With the study of doping limits (r2SCAN+rVV10, against HSE06's band edges), we obtain for wurtzite-derived Mg₂PN₃ an n-type doping limit below the conduction band minimum of 1.31 eV and a p-type dopability limit above the valence band edge of -0.09 eV.

Calculations on chalcopyrite ZnGeSb₂ with r2SCAN+rVV10 yield a mass density of 5.65 g/cm³, an energy above the convex hull of competing phases of 15 meV per atom and a cohesive energy Ec of 2.86 eV atom⁻¹.

With r2SCAN meta-GGA, we obtain for NaCu₉Si₃ [C2/m, No. 12] a modulus of elasticity in shear of 54 GPa and a Young's modulus of 143 GPa.

With HSE06 hybrid DFT, we obtain for Rb₁₈La₅TiSb₁₂O₃₆ [C2/m, No. 12] a formation energy per atom of -1.94 eV atom⁻¹.

With r2SCAN meta-GGA, we obtain for V₂SiO₅ (001) [I4₁/amd, No. 141] (remark: may be polar) a surface energy γ of 2.21 J/m².

With r2SCAN meta-GGA, we obtain for the neutral Cd vacancy in Ba₂CdP₂ [Cmc2₁, No. 36] a M_tot(with vacancy) − M_tot(pristine) of 0.92 μ_B.

With r2SCAN meta-GGA, we obtain for Mg7NiIn8F40 [P-1] a formation energy per atom of -3.14 eV atom⁻¹.

Calculations on Lu17Al6TaO36 [P1] with r2SCAN meta-GGA (remark: the magnetic order is undecided) yield a maximum on-site magnetic moment of 0.74 μ_B, a Js of 0.03 T and an energy gain of the FM state over the most stable alternative spin configuration of 0.0 meV per magnetic atom.